formula; case; functional; remark; W 4f7/2 core-electron binding energy (CEBE) from EF on a scale anchored to one measured line [eV]; W 4f7/2 binding energy shift relative to the substrate peak [eV]
clean W(110); "surface W atom (bonded to 10 W, and to Cl of the adsorbate; level with the adsorbate-free surface's top heavy atom; one of 9 alike) beside the adsorbed product of the step MoCl5 → MoCl4* + Cl*, adsorption density 0.88 nm⁻²"; PBEsol ΔSCF on r²SCAN+rVV10 geometries; "its lab check passed, but had no case like this; the product may have lower forms"; 31.22; -0.17